First-principles data

## WMo3S8 (Cm), sheet, 1 layer
r2SCAN+D3(BJ) results
me*: 0.41 mₑ

## FeCu (P4/mmm), (110) surface, 3.5 Å film
PBEsol results
surface energy: 2.1 J m⁻²